First-principles data

PBEsol predicts that PdNiSi2 [Pmc21] has a longest Ni–X distance (X = first-shell neighbor) of 2.432 Å. PBEsol predicts that MnNiF4 [Cmmm, orthorhombic] (uniaxially strained by -1.6% along [100]) has a longest Ni–X distance (X = first-shell neighbor) of 2.031 Å and an average transverse strain of 0.324 %. PBE gives Fe3Co2Ni [Cmmm, orthorhombic] ((001) plane strained biaxially by +3%) a longest Ni–X distance (X = first-shell neighbor) of 2.865 Å and a (001) out-of-plane strain of -5.197 %. PBEsol gives CoNi4Si10 [Immm] (-3% biaxial strain in the (100) plane) a longest Ni–X distance (X = first-shell neighbor) of 2.327 Å and a (100) out-of-plane strain of 2.676 %. r2SCAN gives Co7Ni [Pmm2] (+1.5% biaxial strain in the (001) plane) a longest Ni–X distance (X = first-shell neighbor) of 2.511 Å and a (001) out-of-plane strain of -1.493 %. PBE gives NiPt3Pd2Au2 [Fmm2, orthorhombic] ((010) plane strained biaxially by +1.5%) a longest Ni–X distance (X = first-shell neighbor) of 2.920 Å and a (010) out-of-plane strain of -1.395 %. PBEsol predicts that Ag2NiSn [Pmm2, orthorhombic] has a longest Ni–X distance (X = first-shell neighbor) of 3.019 Å. PBEsol gives Pt3Ni5Ge3Si5 [Pm, monoclinic] ((001) plane strained biaxially by +0.5%) a longest Ni–X distance (X = first-shell neighbor) of 2.978 Å and a (001) out-of-plane strain of -0.562 %. PBE gives PdNi3Ge4 [Pm, monoclinic] (uniaxially strained by +1% along [010]) a longest Ni–X distance (X = first-shell neighbor) of 2.896 Å and an average transverse strain of -0.373 %. PBEsol predicts that CoNi3Ge4 [Pm, monoclinic] (uniaxially strained by -1% along [001]) has a longest Ni–X distance (X = first-shell neighbor) of 2.768 Å and an average transverse strain of 0.340 %. PBE gives Pt2Ni2Ga3Al3 [Pm] (-1.5% biaxial strain in the (001) plane) a longest Ni–X distance (X = first-shell neighbor) of 2.898 Å and a (001) out-of-plane strain of 1.328 %. PBE predicts that Fe3CoNi2 [C2/m, monoclinic] (uniaxially strained by +1% along [001]) has a longest Ni–X distance (X = first-shell neighbor) of 2.559 Å and an average transverse strain of -0.314 %. PBE gives RuIrNiCu [Pmm2, orthorhombic] (uniaxially strained by -1.5% along [100]) a longest Ni–X distance (X = first-shell neighbor) of 2.684 Å. PBEsol gives PdNiGe2 [Pmn21, orthorhombic] (uniaxially strained by +1.5% along [001]) a longest Ni–X distance (X = first-shell neighbor) of 2.947 Å and an average transverse strain of -0.573 %. PBEsol predicts that MnP-type NiSi [Pnma] (-2.4% biaxial strain in the (001) plane) has a longest Ni–X distance (X = first-shell neighbor) of 2.693 Å and a (001) out-of-plane strain of 2.828 %. PBEsol predicts that Ru2Ni2Cu [C2/m, monoclinic] ((100) plane strained biaxially by -0.8%) has a longest Ni–X distance (X = first-shell neighbor) of 2.622 Å and a (100) out-of-plane strain of 0.811 %. PBEsol predicts that CoNiSi2 [P21] (-3% uniaxial strain along [100]) has a longest Ni–X distance (X = first-shell neighbor) of 2.749 Å and an average transverse strain of 1.002 %. PBEsol predicts that ordered Ni2Ge0.25Si0.75 [Imm2, orthorhombic] (P = 8 GPa) has a longest Ni–X distance (X = first-shell neighbor) of 2.591 Å and a ΔV/V0 of -3.334 %. r2SCAN predicts that TiCoNi2Al2 [Amm2, orthorhombic] (P = 4 GPa) has a longest Ni–X distance (X = first-shell neighbor) of 3.044 Å and a ΔV/V0 of -2.219 %. PBE gives PtNiSi2 [Pmn21, orthorhombic] (uniaxially strained by +1.5% along [010]) a longest Ni–X distance (X = first-shell neighbor) of 2.857 Å and an average transverse strain of -0.492 %. PBEsol gives Co3Ni3Sn4S4 [Cm, monoclinic] ((001) plane strained biaxially by +1.6%) a longest Ni–X distance (X = first-shell neighbor) of 2.188 Å and a (001) out-of-plane strain of -1.473 %. r2SCAN predicts that Ni2Cu3 [C2/m, monoclinic] (uniaxially strained by -2% along [100]) has a longest Ni–X distance (X = first-shell neighbor) of 2.525 Å and an average transverse strain of 0.567 %. PBE predicts that PdNi5Sn2 [Pmm2, orthorhombic] has a longest Ni–X distance (X = first-shell neighbor) of 2.895 Å. r2SCAN gives ordered NiGe0.125Si0.875 [Pm, monoclinic] ((100) plane strained biaxially by -3%) a longest Ni–X distance (X = first-shell neighbor) of 2.867 Å and a (100) out-of-plane strain of 2.982 %.